r2SCAN run on Pd9Si2Sb [P4/mmm] finished: real dielectric function ε1(633 nm) = -3.0, optical dielectric constant (imaginary part, 633 nm) = 36